DFT results

AuCu3-type YIn₃, (001) plane strained biaxially by +1%; PBE+SOC; density of states within about 0.2 eV of the Fermi level: 0.451 states/eV per atom; mean Fermi velocity: 6.989 10⁵ m/s